* hydroxylated (101) face of α-cristobalite SiO2 with 4.9 OH nm⁻² present as single silanols, band of the skeletal bend at N bonded to two C and Si (mixed with the rock of CH3 bonded to C; one mode per cell) at the reacting site after the step O-SiMe3* + SiH2(NEt2)2 → O-SiH2(NEt2)* + SiMe3(NEt2) (earlier: SiMe3(NMe2) binds at O-H and loses NMe2 as HNMe2), simulation cell of 1.6 nm²: r2SCAN+rVV10 (remark: such values missed their lab check in r2SCAN+rVV10; the product may have lower forms; less sure, as it couples to atoms that were held) harmonic wavenumber 500 cm-1, harmonic wavenumber with D in place of H 432 cm-1